Computed values

formula & theory & remark & reaction energy (each species adsorbed separately) [eV] \\
\hline
CHCO(a) → CH(a) + CO(a) on the ruthenium (10-15) surface & rev-vdW-DF2 & not checked against measurements & -0.79 \\
CH3CCH* dissociation to CH3CC* + H* at the (321) surface of molybdenum & optB88-vdW//rev-vdW-DF2 & not checked against measurements & -0.29 \\